Computed values

r²SCAN+rVV10 predicts that As₄S₃O (P1) has a calculated smallest direct gap of 0.774 eV.